When an intermetallic Li$_3$AcBi$_2$(11$\bar{2}$0) slab (P$\bar{3}$m1) (film 4.8 angstroms in thickness) is calculated with DFT-PBEsol, the E$_{surf}$ is 0.62 J/m^2.
We ran HSEsol on the (101) surface of copper zinc bromide (Cu$_2$ZnBr$_4$) (I$\bar{4}$2m) (film 10.0 angstroms in thickness) and found that its conduction band minimum below the vacuum level is 3.47 eV.
When the (11-20) surface of Mg4SeTe3 (R3m) (4.5 Å film) is calculated with DFT-PBEsol, the ionisation energy is 6.08 eV.
When Sn substituting for Bi in Cs2InBiI6 (R-3) (1 in 4) is calculated with DFT-HSE06 (remark: doubtful: it includes the strain energy of another functional's geometry), the substitutional energy is 0.01 eV.